GGA-PBEsol run on rhombohedral Au₂In₂SnBi(11-20) slab (R3m, No. 160), thickness t = 6.9 Å (remark: doubtful) finished: DOS near E_F (about ±0.2 eV) = 0.508 states/eV per atom
r²SCAN run on orthorhombic Cu₃ZnAl₂(0 0 1) slab (Imma, No. 74), thickness t = 12.5 Å finished: DOS near E_F (about ±0.2 eV) = 0.263 states/eV per atom
DFT-LDA run on orthorhombic IrCo₆Ni₅(0 0 1) slab (Immm, No. 71), thickness t = 5.2 Å finished: DOS near E_F (about ±0.2 eV) = 1.871 states/eV per atom, near-E_F spin polarization = -61.75 %, highest spin moment of any atom = 1.849 μB
DFT-LDA run on tetragonal CaY₂O₂(1 0 0) slab (I4/mmm, No. 139), thickness t = 7.8 Å (remark: doubtful) finished: DOS near E_F (about ±0.2 eV) = 0.724 states/eV per atom
GGA-PBEsol run on tetragonal YNiSiN(1 0 0) slab (P4/nmm, No. 129), thickness t = 9.0 Å finished: DOS near E_F (about ±0.2 eV) = 0.562 states/eV per atom
GGA-PBEsol run on trigonal ZnIr₂Sn₂(10-11) slab (P-3m1, No. 164), thickness t = 12.4 Å finished: DOS near E_F (about ±0.2 eV) = 0.434 states/eV per atom
vdW-DF-cx run on tetragonal La₅RuSe₄(1 1 0) slab (I4/m, No. 87), thickness t = 13.4 Å finished: DOS near E_F (about ±0.2 eV) = 0.642 states/eV per atom
optB88-vdW run on tetragonal MgSc₃Au₂(1 0 1) slab (P4/mmm, No. 123), thickness t = 13.0 Å finished: DOS near E_F (about ±0.2 eV) = 1.003 states/eV per atom